gas-phase reaction SnH3Cl → SnH3 + Cl; a collision-limit estimate on r2SCAN-D4//PBE0-D3(BJ) (remark: not checked against measurements); log10 of an upper bound on the high-pressure rate constant in s⁻¹ (200 °C): -25.7; log10 of an upper bound on the high-pressure rate constant in s⁻¹ (300 °C): -18.3; log10 of an upper bound on the high-pressure rate constant in s⁻¹ (400 °C): -13.2
amorphous HfO$_{2}$ surface with an OH density of 6.7 nm⁻², tricarbonyl(trimethylenemethane)ruthenium adsorbed on a full inhibitor layer of bis(dimethylamino)dimethylsilane (bound by SiMe2(NMe2)2 + H* → SiC4H12N* + C2H7N; 1.7 per nm²), less one molecule per cell,, lateral cell area 1.19 nm², under 10 Pa of gas; transition-state theory on HSE06-D3(BJ)//r2SCAN+rVV10 (remark: not checked against measurements; one patch of a glass that a learned potential made; with estimated vibrations); log10 of the equilibrium fractional coverage by the intact molecule, ignoring reactions (250 °C): -2.9
the reaction Ti(CH2)(CH3)* → Ti(CH3)* + CH2* on Al-terminated Al3Ti(110); RPBE//rev-vdW-DF2 (remark: this method puts whole depositions too far uphill); reaction energy (each species adsorbed separately): 0.59 eV
pristine Au(111), ordered monolayer of the carboxylic acid C13H26O2 (R-COOH → RCOO* + ½ H2, R = dodecyl), surface density 3.92 molecules per nm², 2 in each cell; rev-vdW-DF2 (remark: this kind of calculation missed its lab check; such changes were mostly too negative; without the herringbone reconstruction); change in work function on coating: -0.79 eV
Ti solute at the Σ13 (510)/[001] symmetrical tilt grain boundary of bcc Mo, substitutional at a Mo site 3.5 Å from the GB plane, one solute per 0.76 nm²; r²SCAN (remark: this method missed its lab check); segregation energy from a substitutional site in bulk Mo (negative if bound): 0.04 eV
regular Si-Si bond with added O near the SiO$_{2}$/Si(001) interface (model 3), Si side of interface 1, d = 1.6 Å; TASK (remark: one site in one model; one charge is only metastable; the same calculation in HSE06 missed its lab check); transition level above valence band of Si (+1/0): -1.82 eV
single Re atom on freestanding pristine monolayer GaS; RPBE on r2SCAN+rVV10 geometries (remark: not checked against measurements; may not be converged; a trap on the path costs more to leave; the highest hop lies on one face, not in the crossing); barrier to pass through the sheet from where it lands: 0.14 eV
fluorinated wurtzite-phase ZnO(0001) precovered with 5.6 F atoms/nm² in bridging positions, where 2.8 O atoms/nm² have each been exchanged for 2 more F atoms, 1.08 nm² slab cell; HSE06//r2SCAN+rVV10 (remark: a rebuilt layer, which a real surface needn't reach; the polar slab has an unscreened field); shift of the vacuum level from the unmodified surface (against the potential deep in the slab): 0.61 eV